amorphous InGaZnO₄ quenched at 3 K/ps, O atom (bonded to 2 In and 1 Ga; 2.43 Å from the defect) at an O vacancy (charge +2; the missing O was bonded to 2 In and 1 Zn; nearest metals In at 2.2 Å, Zn at 2.5 Å, Ga at 2.9 Å, In at 3.4 Å and Zn at 3.5 Å) by LAK on r²SCAN geometries (remark: such values missed their lab check; a learned potential made the glass) -> nuclear quadrupole coupling constant C_Q of ¹⁷O 4.07 MHz